Calculated properties

crystal	space group	case	functional	result
bixbyite In2O3	Ia-3	native O interstitial, charge -2	r²SCAN	Q_In (Bader, single atom at r = 3.9 Å from the defect centre) 1.92 e
InP	-	As substituting for In, charge +2, atom: In with 4 P at 2.54 to 2.65 Å, 4.2 Å from the defect	r²SCAN	ground-state q_Bader(In) 0.82 e; In Bader charge variation ΔQ with respect to the perfect lattice 0.00 e
InGaZnO4	P2/m	Re substituting for Ga, Ga and Zn ordered in rows, charge +4, atom: In with 6 O at 2.12 to 2.53 Å, 3.8 Å from the defect	r²SCAN	ground-state q_Bader(In) 1.94 e; In Bader charge variation ΔQ with respect to the perfect lattice 0.00 e
one In atom on free-standing monolayer 1H-MoSe2 with a vacancy of one Mo and three of its Se neighbours (cut from the upper face)	-	where it lands from below	r²SCAN+rVV10	Bader charge on the In atom 0.50 e; Hirshfeld spin moment of In 0.07 μB; spin moment of the whole cell (N↑ − N↓) 1 μB; minimum In–Mo distance 3.31 angstrom